Simulation summary

formula; system; theory; remark; result
bare, unpassivated amorphous InGaZnO₄; Cl atom (bonded to 2 Zn of the surface) of reacted Cl2 (split into Cl (on Zn) and Cl (on O and Zn)), at a coverage of 0.86/nm²; r²SCAN ΔSCF on r²SCAN+rVV10 geometries; "its lab check passed, but had no case like this; one small patch, and a learned potential made the glass; other products may be lower"; Cl 2p3/2 XPS binding energy referred to the vacuum level of the surface before adsorption and calibrated to a single measured peak 205.02 eV
hydroxylated monoclinic HfO2(-111), with 2.3 terminal OH and 2.3 bridging OH per nm²; "Cl atom (bonded to Al, and to Hf of the surface; one of 2 alike) of intact adsorbed AlCl3, coverage 0.76 per nm²"; HSE06 ΔSCF on r²SCAN+rVV10 geometries; its lab check passed, but had no case like this; Cl 2p3/2 XPS binding energy referred to the vacuum level of the surface before adsorption and calibrated to a single measured peak 203.82 eV
O-precovered Ru(0001) (0.25 ML, hcp sites, 2×2); "Cl atom (in Cl4Mo; bonded to Mo, and to Ru of the surface; one of 3 alike) of reacted MoCl5 (split into Cl4Mo (on Ru) and Cl (on Ru)), at a coverage of 0.99/nm²"; RPBE ΔSCF on r²SCAN+rVV10 geometries; "its lab check passed, but had no case like this; other products may be lower"; Cl 2p3/2 binding energy (referenced to the Fermi level, calibrated to one measured line) 198.57 eV
silanol-terminated SiO₂ (α-cristobalite, (101) face) with 4.9 single ≡Si–OH sites per nm²; "Cl atom (in C4H9Cl2HfO; bonded to Hf; one of 2 alike) of the adsorbed product of the step O-HfCl3* + tBuOH → O-HfCl2(OtBu)* + HCl (earlier: HfCl4 binds at O-H and loses Cl as HCl), at a coverage of 0.61/nm²"; HSE06 ΔSCF on r²SCAN+rVV10 geometries; "its lab check passed, but had no case like this; the product may have lower forms"; Cl 2p3/2 XPS binding energy referred to the vacuum level of the surface before adsorption and calibrated to a single measured peak 204.41 eV
(2×1)-reconstructed Si(100) surface with each dimer atom capped by one Cl; "surface Cl atom (bonded to Si; 1.7 Å below the adsorbate-free surface's top heavy atom) beside intact adsorbed RuO4, at a coverage of 0.85/nm²"; r²SCAN ΔSCF on r²SCAN+rVV10 geometries; "its lab check passed, but had no case like this; at best metastable, as a reacted form is lower; a bond of the surface opens"; Cl 2p3/2 XPS binding energy referred to the vacuum level of the surface before adsorption and calibrated to a single measured peak 204.71 eV
amorphous Al2O3 with 7.2 OH per nm²; "Cl atom (in a molecule with no bond to the surface; bonded to Si; accepting an H bond from O) of intact adsorbed SiMe3Cl, coverage 0.90 per nm²"; HSE06 ΔSCF on r²SCAN+rVV10 geometries; "its lab check passed, but had no case like this; one small patch, and a learned potential made the glass; the surface is metastable, as it has a lower form; at best metastable, as a reacted form is lower"; Cl 2p3/2 XPS binding energy referred to the vacuum level of the surface before adsorption and calibrated to a single measured peak 204.71 eV
pristine iridium (111) substrate; Cl atom (bonded to 3 Ir of the surface) of reacted BCl3 (split into BCl2 (on Ir) and Cl (on Ir)), at a coverage of 0.98/nm²; r²SCAN ΔSCF on r²SCAN+rVV10 geometries; "its lab check passed, but had no case like this; other products may be lower"; Cl 2p3/2 binding energy (referenced to the Fermi level, calibrated to one measured line) 198.74 eV
(110) surface of molybdenum with a 2×1 superstructure of oxygen in threefold hollows at half-monolayer coverage; Cl atom (bonded to 3 Mo of the surface) of adsorbed atomic Cl, at a coverage of 0.89/nm²; RPBE ΔSCF on r²SCAN+rVV10 geometries; -; Cl 2p3/2 binding energy (referenced to the Fermi level, calibrated to one measured line) 198.95 eV
β-Si₃N₄ (0001) facet functionalized with NH₂ at 6.0/nm² and NH at 6.0/nm²; "Cl atom (in Cl3Zr; bonded to Zr; accepting an H bond from N; one of 2 alike) of the adsorbed product of the step N-H* + ZrCl4 → N-ZrCl3* + HCl, at a coverage of 0.67/nm²"; PBEsol ΔSCF on r²SCAN+rVV10 geometries; "its lab check passed, but had no case like this; the product may have lower forms"; Cl 2p3/2 XPS binding energy referred to the vacuum level of the surface before adsorption and calibrated to a single measured peak 201.61 eV
clean (110) surface of NiAl; "Cl atom (bonded to Mo, and to Al of the surface; one of 2 alike) of intact adsorbed MoO2Cl2, at a coverage of 1.08/nm²"; PBEsol ΔSCF on r²SCAN+rVV10 geometries; its lab check passed, but had no case like this; Cl 2p3/2 binding energy (referenced to the Fermi level, calibrated to one measured line) 198.56 eV
bare RuAl(110); "Cl atom (in ClSi; bonded to Si) of reacted SiCl2 (split into ClSi (on Al and Ru) and Cl (on Al and Ru)), coverage 1.00 per nm²"; r²SCAN ΔSCF on r²SCAN+rVV10 geometries; "its lab check passed, but had no case like this; other products may be lower"; Cl 2p3/2 binding energy (referenced to the Fermi level, calibrated to one measured line) 198.98 eV
bare Cu(111); Cl atom (bonded to 3 Cu of the surface) of reacted SiMe2Cl2 (split into C2H6ClSi (on Cu) and Cl (on Cu)), coverage 1.14 per nm²; r²SCAN ΔSCF on r²SCAN+rVV10 geometries; "its lab check passed, but had no case like this; other products may be lower"; Cl 2p3/2 binding energy (referenced to the Fermi level, calibrated to one measured line) 198.36 eV
clean (010) face of orthorhombic NiSi (Pnma, shortest axis b); Cl atom (bonded to Si of the surface) of reacted SiMeCl3 (split into CH3Cl2Si (on Ni and Si) and Cl (on Si)), at a coverage of 0.89/nm²; PBEsol ΔSCF on r²SCAN+rVV10 geometries; "its lab check passed, but had no case like this; the thin slab distorts; the surface is metastable, as it has a lower form; other products may be lower"; Cl 2p3/2 binding energy (referenced to the Fermi level, calibrated to one measured line) 198.75 eV
hydroxylated monoclinic ZrO2(-111), with 4.5 bridging OH per nm²; "Cl atom (bonded to O and Zr of the surface; accepting an H bond from O) of reacted Cl2 (split into Cl (on Zr) and ClHO (with OH from the slab, on Zr)), coverage 0.75 per nm²"; HSE06 ΔSCF on r²SCAN+rVV10 geometries; "its lab check passed, but had no case like this; other products may be lower; less sure, as electrons probably drifted into a level that the hole pulls down"; Cl 2p3/2 XPS binding energy referred to the vacuum level of the surface before adsorption and calibrated to a single measured peak 205.89 eV